| compound | symmetry | system | theory | remark | Seebeck coefficient at 300 K (doping 1e+18 per cm³) [μV/K] | Seebeck coefficient at 300 K (doping 1e+19 per cm³) [μV/K] | Seebeck coefficient at 300 K (doping 1e+20 per cm³) [μV/K] | Seebeck coefficient at 300 K (doping 1e+21 per cm³) [μV/K] |
|---|---|---|---|---|---|---|---|---|
| C6H6CdINO3 | P-1 | electrons in the conduction band | HSE06 with spin–orbit coupling | The electrons are so heavy that they may hop rather than move in bands, which the calculation assumes | -686 | -488 | -289 | -88 |